First-principles data

We ran HSE06 hybrid DFT on Fe on Y's site in rhombohedral YOF in R-3m (remark: this method missed its lab check on levels) and found that its emission FWHM at 300 K for hole capture in charge state -1 is 0.75 eV.